Computed values

Zinc replacing magnesium in Ca$_2$MgPt$_4$Al$_3$ (P$\bar{4}$m2, #115) (site fraction 1/4) was studied in DFT-r2SCAN, where its substitution energy equals 0.12 eV.
The neutral lanthanum self-interstitial in LaY$_4$ (R$\bar{3}$m, #166) (periodic cell with 35 atoms) was studied in DFT-r2SCAN, where its density of states within about 0.4 eV of the Fermi level equals 1.451 states/eV per atom.
Within HLE17, Ta$_2$WMoO$_{11}$ (R3m, #160) (remark: doubtful) is found to have a hole mass (harmonic mean over directions) of 2.679 m_e.
A (110) film of MnPt2Al (about 12 Å thick, with In for the outermost Al) was studied in BEEF-vdW, where its net moment equals 1.07 μB/atom.
A two-dimensional (2D) nanosheet of TaSn$_2$PtSe$_8$ (Pm, #6) (1L) was studied in rVV10, where its energy of formation equals -0.29 eV/atom.
Within DFT-HSE06, a slab model of the (100) surface of MoRu$_2$Ni (~8 Å thick ({11-20} of the parent hexagonal lattice)) is found to have a work function of 4.37 eV.
Within DFT-r2SCAN, the (11-20) surface of Zr3TaC2N2 (R-3m) (6.4 Å film) is found to have a mean distance to the nearest neighbour of 2.144 Å, a distance between the film's outermost nuclei of 4.763 Å and a shortest distance between two atoms of 2.045 Å.
A neutral sulfur-site vacancy (next to 2 Mo and 1 V) in VMo$_2$TaS$_8$ (Pmm2, #25) (periodic cell with 24 atoms) was studied in r²SCAN+D3(BJ), where its mean outward shift of the defect site's first shell of neighbours equals 0.085 Å and its largest shift of a host atom equals 0.353 Å.
Within DFT-r2SCAN, nitrogen replacing oxygen (3-fold site) in BaHfV$_2$O$_8$ (P$\bar{3}$m1, #164) (doped with 12.5% nitrogen) is found to have a net spin moment of the cell of 1 μB and a largest spin moment on one atom of 0.628 μB.
Within DFT-PBEsol, a neutral Ba vacancy (12-fold site) in Ba2CuTeO6 (C2/m) (40-atom cell) (remark: doubtful: the moment doesn't fit the electron count, so bands are partly filled on this k-mesh) is found to have a net spin moment of the cell of 3.76 μB and a largest spin moment on one atom of 0.763 μB.
ZnGePAs (010) (Cc, #9) (slab thickness = 11.8 Å) was studied in OFR2, where its electron affinity equals 4.44 eV.
CaGa$_2$SiN$_4$ (100) (I$\bar{4}$2m, #121) (slab thickness = 4.9 Å) was studied in DFT-HSE06, where its electron affinity equals 4.26 eV.
YAlSi$_2$ (10$\bar{1}$1) (P$\bar{3}$m1, #164) (slab thickness = 6.7 Å) was studied in DFT-PBEsol, where its density of states within about 0.2 eV of the Fermi level equals 0.677 states/eV per atom.
Within DFT-HSE06, the neutral H interstitial in Co2AuTe4 (I41/amd) (28-atom cell) is found to have a density of states within about 0.4 eV of the Fermi level of 0.222 states/eV per atom.
Rb$_2$AuBi (Cmcm, #63) was studied in BEEF-vdW, where its computed widest gap near the Fermi level equals 0.800 eV and its computed gap between filled and empty levels equals 0.800 eV.
MnFeGa$_{12}$ (Amm2, #38) was studied in OFR2, where its density of states within about 0.4 eV of the Fermi level equals 0.373 states/eV per atom.
Within DFT-PBEsol, a neutral Ca-on-Ba antisite in Ba2CaRuO6 (I4/m) (30-atom cell, from the pure elements) (remark: not the ground state) is found to have a defect formation energy of 0.71 eV.
A neutral nickel-on-magnesium antisite in MgPt$_2$Ni (P4/mmm, #123) (periodic cell with 32 atoms) was studied in PBEsol+DMFT, where its largest lasting moment of a d shell in the paramagnet equals 0.419 μB and its largest instantaneous moment of a d shell equals 1.063 μB.
Within PET-OMat-S (machine-learned potential), a neutral copper-site vacancy in MgPtCu$_4$ (F$\bar{4}$3m, #216) (24 atoms per supercell, pure elements as reference) is found to have a defect formation energy of 0.67 eV.
Within WC, WIr$_3$ (111) (Pm$\bar{3}$m, #221) (slab thickness = 4.5 Å) (remark: doubtful: it includes the strain energy of another functional's geometry) is found to have a surface energy of 2.65 J/m2.
A slab model of the (100) surface of Hf$_2$In$_5$ (thickness: approx. 10 Å) was studied in v2-sregTM, where its work function equals 3.86 eV.
Within r²SCAN+rVV10, cadmium replacing gold (next to 3 Au) in La$_2$Au$_3$Cu (Pmm2, #25) (site fraction 1/12) is found to have a substitution energy of 0.71 eV.
Within v2-sregTM, V$_3$W (001) (Cmcm, #63) (slab thickness = 8.5 Å) (remark: doubtful) is found to have a density of states within about 0.2 eV of the Fermi level of 1.336 states/eV per atom.
A slab model of the (100) surface of Zn$_2$InAl$_2$ (slab thickness of about 10 Å, indexed in the ordered cell, In atoms nearest the surface replaced with Mg) was studied in HISS (remark: doubtful), where its density of states within about 0.2 eV of the Fermi level equals 0.367 states/eV per atom.
A neutral indium-site vacancy (next to 1 N) in In$_5$NP$_4$ (I$\bar{4}$, #82) (periodic cell with 30 atoms) was studied in r²SCAN+rVV10, where its net spin moment of the cell equals 0.962 μB and its largest spin moment on one atom equals 0.096 μB.
Mg$_4$Pt$_2$PdAu (R$\bar{3}$m, #166) was studied in HSE12s, where its density of states within about 0.4 eV of the Fermi level equals 0.269 states/eV per atom.
Within BEEF-vdW, hcp elemental silver (10$\bar{1}$1) (slab thickness = 4.4 Å) (remark: doubtful: it includes the strain energy of another functional's geometry) is found to have a surface energy of 0.75 J/m2. As measured, Ag (Fm-3m) has a mean surface energy of 1.14 J/m² (crystal-vapour).
Tantalum replacing yttrium (site 4 of 4) in Ba$_3$Y$_4$O$_9$ (R3, #146) (doped with 8.33% tantalum) was studied in DFT-PBEsol, where its net spin moment of the cell equals 2 μB and its largest spin moment on one atom equals 0.077 μB.
Within vdW-DF3-opt2, BaCu$_2$Si (010) (Pmmn, #59) (slab thickness = 13.1 Å) is found to have a density of states within about 0.2 eV of the Fermi level of 0.399 states/eV per atom.
The (100) surface of Ir8Pt (I4/mmm) (16.3 Å film) was studied in DFT-r2SCAN, where its mean distance to the nearest neighbour equals 2.648 Å, its distance between the film's outermost nuclei equals 14.72 Å and its shortest distance between two atoms equals 2.586 Å.
A neutral cesium-on-strontium antisite in cesium strontium fluoride (P4/mbm, #127) (40 atoms per supercell, pure elements as reference) was studied in DFT-r2SCAN, where its defect formation energy equals 7.84 eV.
The neutral sodium self-interstitial in Cs$_2$NaWF$_6$ (Fm$\bar{3}$m, #225) (periodic cell with 30 atoms) was studied in DFT-r2SCAN (remark: doubtful: the average over energy may be far from the value at the Fermi level itself, and can even change the other way), where its density of states within about 0.4 eV of the Fermi level equals 0.731 states/eV per atom.